Calculated properties

Q: What does B1WC give for anatase-type tin dioxide (remark: doubtful: it includes the strain energy of another functional's geometry)?
A: The energy relative to the Cc structure is -372.6 meV/atom.